Relaxed structures from a DFT study of the ligand transfer F* + SOCl2 → Cl* + SOFCl, which hands Cl to a top Zn atom (originally bonded to 5 F) on ZnF2(110)

They can include metastable forms and reference structures, such as a clean host or a free molecule. Learned potentials proposed many of the starting structures, and made any amorphous part.

A slab (ClF95Zn48), relaxed in r2SCAN+rVV10 with the first 40 atoms held:
144
Lattice="13.2354 0 0 6.6177 12.4841 0 0 0 25" pbc="T T F"
F 0.038 0 6
F 6.654 0 6
F 6.655 3.121 6
F 13.273 3.121 6
F 6.655 6.242 6
F 13.272 6.242 6
F 6.656 9.364 6
F 13.272 9.363 6
F 4.474 1.561 6.997
F 11.092 1.561 6.997
F 4.474 4.682 6.997
F 11.091 4.682 6.997
F 4.474 7.803 6.997
F 11.091 7.803 6.997
F 11.091 10.924 6.997
F 17.709 10.924 6.997
Zn 6.56 1.561 7.133
Zn 13.178 1.561 7.133
Zn 6.56 4.682 7.133
Zn 13.178 4.682 7.133
Zn 6.56 7.803 7.133
Zn 13.178 7.803 7.133
Zn 6.56 10.924 7.133
Zn 13.178 10.924 7.133
F 2.024 1.561 7.246
F 8.642 1.561 7.245
F 8.642 4.682 7.246
F 15.259 4.682 7.246
F 8.642 7.803 7.246
F 15.259 7.803 7.245
F 8.642 10.924 7.246
F 15.259 10.924 7.246
Zn 3.267 0 7.311
Zn 9.885 0 7.311
Zn 3.267 3.121 7.311
Zn 9.884 3.121 7.311
Zn 9.884 6.242 7.311
Zn 16.502 6.242 7.311
Zn 9.884 9.363 7.311
Zn 16.502 9.363 7.311
F 6.506 0.007 8.557
F 6.48 3.129 8.562
F 13.103 3.12 8.559
F 6.489 6.242 8.569
F 13.115 6.242 8.559
F 6.48 9.356 8.562
F 13.103 9.364 8.559
F 19.741 12.478 8.557
F 3.315 0.015 9.264
F 3.335 3.13 9.272
F 9.927 3.14 9.266
F 3.326 6.242 9.273
F 9.91 6.242 9.283
F 9.928 9.344 9.266
F 16.571 9.355 9.272
F 16.55 12.47 9.264
Zn 9.902 1.549 10.531
F 1.288 1.583 10.543
F 7.907 1.574 10.538
F 14.515 4.682 10.547
F 14.515 7.803 10.546
F 7.907 10.91 10.538
Zn 9.902 10.936 10.531
F 14.524 10.902 10.542
Zn 6.595 0.002 10.563
F 5.254 1.544 10.577
F 11.892 1.537 10.564
Zn 3.272 1.574 10.573
Zn 6.554 3.116 10.558
Zn 13.169 3.125 10.568
Zn 3.262 4.686 10.571
F 5.252 4.695 10.612
F 7.885 4.683 10.587
Zn 9.882 4.692 10.609
F 11.876 4.693 10.578
Zn 6.565 6.242 10.578
Zn 13.183 6.242 10.571
F 5.252 7.79 10.612
F 7.885 7.801 10.588
Zn 9.882 7.793 10.609
F 11.876 7.792 10.578
Zn 16.498 7.798 10.57
Zn 6.554 9.369 10.558
Zn 13.169 9.36 10.568
F 11.892 10.947 10.565
Zn 16.508 10.911 10.573
F 18.49 10.941 10.577
Zn 19.83 12.483 10.563
F 10.016 3.072 11.819
F 10.016 9.413 11.819
F 3.246 0.009 11.855
F 3.279 3.136 11.881
F 9.923 6.242 11.906
F 16.482 6.242 11.883
F 16.514 9.349 11.88
F 16.481 12.475 11.856
F 13.23 0.015 12.571
F 6.449 3.063 12.556
F 13.141 3.151 12.582
F 6.476 6.242 12.644
F 13.172 6.243 12.594
F 13.142 9.334 12.582
F 6.448 9.421 12.556
F 13.23 12.47 12.571
F 8.594 4.497 13.52
F 8.594 7.987 13.52
Zn 3.233 0.019 13.812
Zn 3.315 3.143 13.837
Zn 9.967 3.096 13.775
Zn 16.442 6.242 13.838
Zn 16.551 9.341 13.837
Zn 9.966 9.388 13.776
Zn 16.468 12.465 13.813
Zn 6.604 4.621 13.944
Zn 9.575 6.243 13.896
Zn 6.604 7.863 13.944
Zn 6.586 1.531 14.002
F 11.129 1.51 14.012
F 2.038 1.603 14.007
F 8.669 1.565 13.991
Zn 13.203 1.575 14.005
Zn 13.113 4.699 14.022
F 15.272 4.657 14.025
Zn 13.114 7.786 14.022
F 15.272 7.828 14.026
F 8.668 10.92 13.989
Zn 13.203 10.909 14.005
F 15.273 10.881 14.007
Zn 6.586 10.953 14.001
F 11.128 10.974 14.012
F 4.493 1.554 14.052
F 4.528 4.736 14.106
F 4.528 7.748 14.106
F 17.728 10.93 14.052
F 10.98 4.747 14.171
F 10.98 7.738 14.17
F 0.014 0.017 15.148
F 6.576 3.104 15.132
F 13.119 3.135 15.143
F 13.117 9.349 15.143
F 6.577 9.38 15.131
F 13.249 12.467 15.148
F 13.244 6.242 15.162
Cl 7.464 6.242 15.5

A slab (Cl2F96OSZn48), relaxed in r2SCAN+rVV10 with the first 40 atoms held:
148
Lattice="13.2354 0 0 6.6177 12.4841 0 0 0 25" pbc="T T F"
F 0.038 0 6
F 6.654 0 6
F 6.655 3.121 6
F 13.273 3.121 6
F 6.655 6.242 6
F 13.272 6.242 6
F 6.656 9.364 6
F 13.272 9.363 6
F 4.474 1.561 6.997
F 11.092 1.561 6.997
F 4.474 4.682 6.997
F 11.091 4.682 6.997
F 4.474 7.803 6.997
F 11.091 7.803 6.997
F 11.091 10.924 6.997
F 17.709 10.924 6.997
Zn 6.56 1.561 7.133
Zn 13.178 1.561 7.133
Zn 6.56 4.682 7.133
Zn 13.178 4.682 7.133
Zn 6.56 7.803 7.133
Zn 13.178 7.803 7.133
Zn 6.56 10.924 7.133
Zn 13.178 10.924 7.133
F 2.024 1.561 7.246
F 8.642 1.561 7.245
F 8.642 4.682 7.246
F 15.259 4.682 7.246
F 8.642 7.803 7.246
F 15.259 7.803 7.245
F 8.642 10.924 7.246
F 15.259 10.924 7.246
Zn 3.267 0 7.311
Zn 9.885 0 7.311
Zn 3.267 3.121 7.311
Zn 9.884 3.121 7.311
Zn 9.884 6.242 7.311
Zn 16.502 6.242 7.311
Zn 9.884 9.363 7.311
Zn 16.502 9.363 7.311
F 6.459 0.003 8.557
F 13.075 0 8.555
F 6.466 3.127 8.564
F 13.075 3.123 8.553
F 6.469 6.241 8.572
F 13.074 6.24 8.553
F 6.464 9.36 8.563
F 13.076 9.363 8.557
F 10.03 0.015 9.262
F 3.412 3.124 9.262
F 10.015 3.14 9.277
F 3.411 6.244 9.264
F 10.017 6.224 9.277
F 10.02 9.349 9.262
F 16.653 9.361 9.261
F 10.028 12.483 9.26
F 1.324 1.558 10.421
F 7.939 1.562 10.443
F 14.559 4.683 10.43
F 14.561 7.805 10.42
F 7.939 10.925 10.429
F 14.556 10.924 10.42
Zn 13.238 3.12 10.541
F 7.938 4.689 10.495
Zn 13.238 6.248 10.544
F 7.935 7.795 10.467
Zn 9.929 10.922 10.543
Zn 16.545 10.927 10.54
Zn 6.62 0.001 10.556
Zn 3.311 1.559 10.55
Zn 9.93 1.575 10.571
Zn 6.62 3.122 10.563
Zn 3.312 4.683 10.555
Zn 9.93 4.682 10.623
Zn 6.618 6.243 10.589
Zn 9.929 7.789 10.567
Zn 16.546 7.803 10.558
Zn 6.621 9.362 10.563
Zn 13.239 9.365 10.56
Zn 6.618 12.481 10.55
F 5.295 1.558 10.674
F 11.924 1.562 10.678
F 5.297 4.688 10.69
F 11.927 4.683 10.698
F 5.297 7.801 10.692
F 11.922 7.804 10.678
F 11.916 10.922 10.676
F 18.534 10.923 10.679
F 3.211 0.001 11.846
F 3.197 3.117 11.841
F 9.829 9.376 11.831
F 16.424 9.369 11.839
F 16.44 12.472 11.833
F 9.856 3.101 11.888
F 16.435 6.241 11.851
F 9.852 6.265 11.888
F 13.444 3.114 12.546
F 13.443 6.264 12.547
F 0.178 -0.001 12.552
F 6.739 3.099 12.56
F 6.729 6.258 12.628
F 6.774 9.377 12.565
F 13.414 9.36 12.564
F 13.387 12.465 12.556
Zn 3.356 0.006 13.797
F 11.244 1.526 13.802
Zn 3.355 3.113 13.788
F 4.604 4.655 13.808
F 11.26 4.7 13.786
Zn 3.394 6.241 13.798
F 4.596 7.834 13.803
F 11.234 7.84 13.832
Zn 9.979 9.385 13.777
Zn 16.565 9.362 13.79
Zn 16.601 12.468 13.782
F 4.593 1.553 13.88
Zn 9.976 3.098 13.88
F 8.738 4.672 13.949
Zn 13.333 4.69 13.884
Zn 9.974 6.26 13.873
F 11.222 10.928 13.869
F 17.832 10.916 13.861
Zn 6.688 1.522 13.976
Zn 13.294 1.563 13.959
Zn 6.686 4.643 13.997
Zn 6.673 7.845 14.008
Zn 13.297 7.793 13.994
Zn 13.298 10.904 13.992
Zn 6.679 10.954 13.981
F 8.764 1.505 14.095
F 2.138 1.572 14.125
F 15.397 4.687 14.135
F 15.389 7.775 14.149
F 8.751 7.86 14.069
F 8.768 10.946 14.121
F 15.378 10.912 14.126
F 13.204 0.029 15.128
F 6.615 3.065 15.124
F 13.184 3.149 15.104
F 13.168 6.201 15.113
F 13.218 9.343 15.138
F 6.585 9.422 15.136
F 13.189 12.456 15.129
Cl 6.5 6.241 15.664
O 10.337 3.3 16.016
Cl 10.084 6.145 16.445
S 11.202 4.312 16.582
F 10.986 4.157 18.142

A slab (Cl2F96OSZn48), relaxed in r2SCAN+rVV10 with the first 40 atoms held:
148
Lattice="13.2354 0 0 6.6177 12.4841 0 0 0 25" pbc="T T F"
F 0.038 0 6
F 6.654 0 6
F 6.655 3.121 6
F 13.273 3.121 6
F 6.655 6.242 6
F 13.272 6.242 6
F 6.656 9.364 6
F 13.272 9.363 6
F 4.474 1.561 6.997
F 11.092 1.561 6.997
F 4.474 4.682 6.997
F 11.091 4.682 6.997
F 4.474 7.803 6.997
F 11.091 7.803 6.997
F 11.091 10.924 6.997
F 17.709 10.924 6.997
Zn 6.56 1.561 7.133
Zn 13.178 1.561 7.133
Zn 6.56 4.682 7.133
Zn 13.178 4.682 7.133
Zn 6.56 7.803 7.133
Zn 13.178 7.803 7.133
Zn 6.56 10.924 7.133
Zn 13.178 10.924 7.133
F 2.024 1.561 7.246
F 8.642 1.561 7.245
F 8.642 4.682 7.246
F 15.259 4.682 7.246
F 8.642 7.803 7.246
F 15.259 7.803 7.245
F 8.642 10.924 7.246
F 15.259 10.924 7.246
Zn 3.267 0 7.311
Zn 9.885 0 7.311
Zn 3.267 3.121 7.311
Zn 9.884 3.121 7.311
Zn 9.884 6.242 7.311
Zn 16.502 6.242 7.311
Zn 9.884 9.363 7.311
Zn 16.502 9.363 7.311
F 6.459 0.003 8.556
F 6.468 3.126 8.562
F 13.079 3.121 8.556
F 6.469 6.245 8.57
F 13.077 6.243 8.558
F 6.468 9.358 8.563
F 13.08 9.364 8.558
F 19.696 12.48 8.557
F 10.027 0.002 9.261
F 3.416 3.128 9.26
F 10.014 3.133 9.263
F 3.413 6.242 9.264
F 10.008 6.257 9.276
F 10.004 9.346 9.276
F 16.649 9.361 9.263
F 10.024 12.471 9.259
F 1.32 1.561 10.424
F 7.941 1.556 10.437
F 14.561 4.683 10.429
F 14.56 7.802 10.431
F 14.56 10.928 10.427
Zn 3.31 1.563 10.535
Zn 9.929 1.56 10.548
F 7.934 4.691 10.472
F 7.932 7.795 10.504
F 7.932 10.923 10.457
Zn 6.614 -0.001 10.555
Zn 13.233 0.004 10.555
Zn 6.623 3.12 10.561
Zn 13.24 3.123 10.558
Zn 3.311 4.685 10.561
Zn 9.929 4.692 10.567
Zn 6.614 6.239 10.581
Zn 13.236 6.242 10.556
Zn 9.929 7.8 10.617
Zn 16.544 7.803 10.556
Zn 6.615 9.363 10.558
Zn 13.238 9.364 10.558
Zn 9.925 10.912 10.567
Zn 16.543 10.926 10.551
F 5.299 1.565 10.672
F 11.915 1.566 10.667
F 5.298 4.682 10.689
F 11.921 4.68 10.676
F 5.296 7.796 10.689
F 11.921 7.804 10.683
F 11.917 10.921 10.676
F 18.529 10.925 10.67
F 3.219 0.02 11.823
F 3.197 3.119 11.84
F 9.838 3.108 11.836
F 16.442 9.369 11.846
F 9.856 6.218 11.885
F 16.446 6.248 11.855
F 9.837 9.38 11.879
F 16.467 12.48 11.854
F 0.12 0.024 12.557
F 6.776 3.107 12.562
F 13.409 3.121 12.561
F 6.714 6.228 12.627
F 13.42 6.229 12.555
F 6.708 9.376 12.567
F 13.437 9.368 12.555
F 13.4 12.481 12.555
F 11.24 7.816 13.746
Zn 3.371 0.027 13.772
Zn 3.342 3.126 13.79
Zn 9.965 3.097 13.784
F 4.605 4.665 13.811
Zn 3.382 6.246 13.805
F 4.596 7.844 13.842
Zn 16.549 9.368 13.794
F 11.239 10.97 13.837
Zn 16.614 12.472 13.805
F 4.604 1.579 13.864
F 11.226 1.554 13.89
F 11.232 4.627 13.873
Zn 10.022 6.225 13.867
Zn 10.002 9.395 13.859
F 17.839 10.901 13.925
Zn 6.685 1.528 13.976
Zn 13.302 1.569 13.997
Zn 6.683 4.636 14.001
F 8.752 4.645 14.05
Zn 13.309 4.677 13.98
Zn 6.662 7.833 13.961
F 8.73 7.778 13.981
Zn 13.289 7.795 13.966
Zn 13.293 10.914 13.988
Zn 6.691 10.952 13.968
F 8.752 10.99 13.998
F 8.772 1.534 14.114
F 2.147 1.573 14.119
F 15.398 4.698 14.146
F 15.385 7.786 14.14
F 15.379 10.931 14.123
F 13.208 0.007 15.135
F 6.601 3.067 15.131
F 13.234 3.127 15.137
F 13.169 6.238 15.115
F 13.196 9.346 15.117
F 6.755 9.398 15.143
F 13.213 12.467 15.132
Cl 6.498 6.25 15.669
O 9.898 9.28 16.011
Cl 10.215 6.449 16.454
S 9.102 8.266 16.669
F 9.458 8.444 18.199

A slab (ClF95Zn48), relaxed in r2SCAN+rVV10 with the first 40 atoms held:
144
Lattice="13.2354 0 0 6.6177 12.4841 0 0 0 25" pbc="T T F"
F 0.038 0 6
F 6.654 0 6
F 6.655 3.121 6
F 13.273 3.121 6
F 6.655 6.242 6
F 13.272 6.242 6
F 6.656 9.364 6
F 13.272 9.363 6
F 4.474 1.561 6.997
F 11.092 1.561 6.997
F 4.474 4.682 6.997
F 11.091 4.682 6.997
F 4.474 7.803 6.997
F 11.091 7.803 6.997
F 11.091 10.924 6.997
F 17.709 10.924 6.997
Zn 6.56 1.561 7.133
Zn 13.178 1.561 7.133
Zn 6.56 4.682 7.133
Zn 13.178 4.682 7.133
Zn 6.56 7.803 7.133
Zn 13.178 7.803 7.133
Zn 6.56 10.924 7.133
Zn 13.178 10.924 7.133
F 2.024 1.561 7.246
F 8.642 1.561 7.245
F 8.642 4.682 7.246
F 15.259 4.682 7.246
F 8.642 7.803 7.246
F 15.259 7.803 7.245
F 8.642 10.924 7.246
F 15.259 10.924 7.246
Zn 3.267 0 7.311
Zn 9.885 0 7.311
Zn 3.267 3.121 7.311
Zn 9.884 3.121 7.311
Zn 9.884 6.242 7.311
Zn 16.502 6.242 7.311
Zn 9.884 9.363 7.311
Zn 16.502 9.363 7.311
F 6.458 0.003 8.557
F 6.466 3.125 8.564
F 13.077 3.121 8.559
F 6.468 6.243 8.571
F 13.076 6.243 8.559
F 6.466 9.361 8.564
F 13.077 9.365 8.559
F 19.694 12.482 8.558
F 10.031 0.002 9.262
F 3.419 3.124 9.263
F 10.021 3.125 9.264
F 3.416 6.242 9.264
F 10.024 6.242 9.265
F 10.021 9.36 9.264
F 16.654 9.361 9.263
F 10.031 12.483 9.263
F 1.324 1.559 10.425
F 7.943 1.561 10.436
F 14.56 4.683 10.427
F 14.56 7.802 10.429
F 7.943 10.924 10.436
F 14.559 10.926 10.426
F 7.941 4.692 10.463
F 7.941 7.794 10.463
Zn 0.003 0 10.555
Zn 6.621 0.001 10.555
Zn 3.312 1.559 10.553
Zn 9.931 1.562 10.557
Zn 6.623 3.123 10.565
Zn 13.243 3.122 10.559
Zn 3.313 4.683 10.561
Zn 9.932 4.683 10.561
Zn 6.62 6.243 10.59
Zn 13.24 6.243 10.56
Zn 9.932 7.802 10.56
Zn 16.548 7.802 10.561
Zn 6.623 9.362 10.565
Zn 13.242 9.363 10.56
Zn 9.931 10.923 10.557
Zn 16.548 10.926 10.553
F 5.301 1.563 10.684
F 11.919 1.563 10.679
F 5.302 4.687 10.698
F 11.92 4.682 10.681
F 5.302 7.798 10.697
F 11.919 7.803 10.681
F 11.919 10.922 10.679
F 18.536 10.922 10.684
F 3.215 -0.001 11.848
F 9.831 0.002 11.848
F 3.193 3.115 11.842
F 9.839 3.121 11.85
F 9.84 9.364 11.85
F 16.427 9.369 11.842
F 9.846 6.243 11.855
F 16.433 6.242 11.851
F 0.168 0.011 12.553
F 6.793 3.118 12.563
F 13.409 3.13 12.56
F 6.774 6.242 12.631
F 13.401 6.243 12.563
F 6.794 9.366 12.563
F 13.408 9.355 12.561
F 13.403 12.475 12.554
Zn 9.987 0.002 13.801
Zn 3.346 3.114 13.794
Zn 9.981 3.119 13.802
F 4.609 4.652 13.784
Zn 3.395 6.241 13.803
Zn 9.984 6.242 13.807
F 4.609 7.831 13.782
Zn 9.98 9.365 13.802
Zn 16.583 9.37 13.794
Zn 9.986 12.482 13.802
F 4.601 1.556 13.857
F 11.228 1.568 13.862
F 11.223 4.681 13.885
F 11.223 7.803 13.888
F 11.227 10.916 13.868
F 17.837 10.928 13.852
Zn 6.687 1.53 13.972
Zn 13.304 1.574 13.988
Zn 6.68 4.648 14.017
Zn 13.313 4.687 13.992
Zn 6.679 7.836 14.017
Zn 13.313 7.795 13.995
Zn 13.305 10.908 13.989
Zn 6.686 10.953 13.972
F 2.152 1.556 14.122
F 8.778 1.553 14.12
F 8.769 4.676 14.094
F 15.406 4.691 14.14
F 8.768 7.809 14.094
F 15.407 7.791 14.141
F 8.776 10.931 14.117
F 15.388 10.928 14.122
F 13.199 0.018 15.12
F 6.593 3.064 15.124
F 13.22 3.13 15.126
F 13.211 6.241 15.13
F 6.589 9.419 15.125
F 13.228 9.353 15.128
F 13.202 12.465 15.12
Cl 6.488 6.242 15.672
